First-principles data

Formula; Case; Method; Result
fourth transition state in the aqueous cleavage of the Si-N bond of Si(NH2)(OH)2-NHSiH3 (a cluster model of silicon nitride) by HF with H3PO4; "3 further explicit waters, etchant at 1 mol/L, its parts already together, associative path; at this point: 3 H transfers"; B3LYP-D4/C-PCM; "Si–N distance to the leaving group 1.946 Å; imaginary frequency (absolute value) 554 1/cm"
first intermediate in the aqueous cleavage of the Si-N bond of Si(CH3)(NH2)2-NHSiH3 (a cluster model of SiCN) by two HF; "3 further explicit waters, etchant at 1 mol/L, its parts already together, associative path; at this point: adduct"; B3LYP-D4/C-PCM; "Si–N distance to the leaving group 1.763 Å; d(Si–F) of the new bond 1.734 Å; new bond–leaving group bond angle 90 degrees"
fifth transition state in the aqueous cleavage of the Si-N bond of Si(NHSiH3)(NH2)2-NH2 (a cluster model of silicon nitride) by two HF; "3 further explicit waters, etchant at 1 mol/L, its parts already together, associative path; at this point: Si-N breaks"; B3LYP-D4/C-PCM; "Si–N distance to the leaving group 2.778 Å; imaginary frequency (absolute value) 147 1/cm"
SiF(NH2)3 + NH3 → Si(NH2)4 + HF (gas-phase protonolysis); -; ωB97X-D3(BJ); "distance between the newly bonded Si and N atoms in the first product 1.72 Å; Mayer bond order of the new Si-N bond in the first product 1.18; q_Hirshfeld(Si) in product 1 0.46 e; r(H–F) for the bond formed in the second product 0.93 Å; H-F Mayer BO (bond formed, product 2) 0.97"